Computed values

an intermediate of the gas-phase ligand exchange MoO2I2 + Al(N(CH3)2)3 → MoO2(N(CH3)2)I + Al(N(CH3)2)2I, singlet, with both the old and the new bonds by ωB97M-V//ωB97X-D3(BJ) (remark: not checked against measurements) => enthalpy at 298 K with respect to the infinitely separated reactants -117.8 kJ/mol